compound  space group  case  method  remark  net spin magnetic moment per cell [μ_B]  maximum spin magnetic moment on a single atom [μ_B]
InAl5As3Sb3  #156  neutral Al_Sb defect (site 3 of 3), 36 atoms/cell  DFT-LDA  doubtful: the moment doesn't fit the electron count, so bands are partly filled on this k-mesh  0.665  0.058